DFT results

Calculations on rhombohedral alite (Ca$_{3}$SiO$_{5}$) ((10-10) plane strained biaxially by -1.2%) with rigid-ion Morse (force field) yield a ΔE vs. the undeformed cell of 2.215 meV atom⁻¹ and a ⟨σ$_{∥}$⟩ (tension positive) of -2.169 GPa.
With DFT (PBEsol), we obtain for B$_{2}$PSb [R3m] ((0001) plane strained biaxially by +4.5%, remaining dimensions unchanged) a ΔE vs. the undeformed cell of 54.97 meV atom⁻¹ and a ⟨σ$_{∥}$⟩ (tension positive) of 12.12 GPa.